Computed values

When O at the S position in BaAg2SiSTe3 [#1] (substituted fraction x = 1/4) is calculated with SevenNet-l3i5 (machine-learned potential), the substitutional energy is -1.5 eV.
When Au at the Co position (next to 4 Co and 4 Ir) in IrCo2Ga [#216] (substituted fraction x = 1/16) is calculated with LDA, the DOS near EF (about ±0.4 eV) is 1.205 states/eV per atom, the spin polarization near the Fermi level is -58.53 %, the total magnetic moment per cell is 22.79 μ_B and the maximum spin magnetic moment on a single atom is 1.629 μ_B.
When Se substituting for S in a sheet of HfS2 (1 in 24) is calculated with r²SCAN, the EA is 5.0 eV.
When a neutral Ag-site vacancy in YAgSeTe [#35] (32-atom host supercell, chemical potentials taken from the elemental phases) is calculated with HSE06 (remark: doubtful: it includes the strain energy of another functional's geometry), the E_f is 1.1 eV.
When Sb substituting for Te in MgZn3Se3Te [P3m1] (1 in 4) is calculated with PET-OMat-S (machine-learned potential), the substitutional energy is 1.4 eV.
When a neutral S-site vacancy (site 2 of 2) in ZnGa2S2Te2 [#1] (35-atom host supercell, chemical potentials taken from the elemental phases) is calculated with r2SCAN+rVV10+SOC (remark: doubtful: it includes the strain energy of another functional's geometry), the E_f is 3.0 eV.
We ran HSE06 on the (010) surface of Tl2HfSe3 [#11] (slab thickness = 7.9 Å) and found that its E_vac − E_VBM is 5.8 eV.
When La6In2Sb [P-62m] is calculated with PBEsol, the compression modulus is 44 GPa.
We ran r²SCAN on the (100) surface of MgH2OCl2 [#62] (slab thickness = 4.4 Å) and found that its computed lowest direct bandgap is 5.819 eV.
When Ni at the Bi position in tetragonal zircon bismuth vanadium tetraoxide (substituted fraction x = 1/8) is calculated with BEEF-vdW, the total magnetic moment per cell is 2.999 μ_B and the maximum spin magnetic moment on a single atom is 1.771 μ_B.
When Y at the Ca position in brownmillerite-type C2A (substituted fraction x = 1/8) is calculated with HSE06, the unit-cell parameter a is 14.51 angstrom, the unit-cell edge length b is 5.369 angstrom, the length of lattice vector c is 5.237 angstrom, the doped-site bond distance d_avg, averaged over the 7 nearest neighbours is 2.361 angstrom and the change in average atomic volume is 0.463 %.
When Nb4Co3RuAl2 [C2] is calculated with r²SCAN, the formation energy is -0.2 eV atom⁻¹.
When the (100) surface of CoGa2 [I4/mmm] (5.9 Å film) is calculated with HSE06, the DOS near EF (about ±0.2 eV) is 0.388 states/eV per atom.
When Y2BiSbO8 [Cmmm] is calculated with LDA (remark: doubtful: the gap is so narrow that the bands may be inverted), the reciprocal of the direction-averaged inverse hole effective mass is 1.942 m_e.
We ran HSE12 on a film, in (10-10) orientation, of SrPt2CuSi2 (about 11 Å thick, orientation given in the ordered crystal's axes, with nickel in place of the outermost platinum) (remark: doubtful) and found that its DOS near EF (about ±0.2 eV) is 0.242 states/eV per atom.
We ran r²SCAN on ZrMoSi [#62] and found that its volume per atom is 17 Å³/atom.